Computed values

Calculations on an O atom (bonded to 2 Ga and 1 Zn; 3.13 Å from the defect) at interstitial H (charge +1; as a hydroxyl; nearest metals Ga at 2.4 Å, Zn at 2.5 Å, Ga at 2.6 Å, Zn at 3.1 Å and Zn at 3.1 Å) in amorphous gallium zinc oxide with an atomic Ga:Zn ratio of 1:1 with r2SCAN (remark: such values missed their lab check; a learned potential made the glass; includes a lasting rearrangement of the glass) yield a ¹⁷O quadrupolar coupling constant C_Q of 5.13 MHz and a quadrupole asymmetry parameter η of 0.73.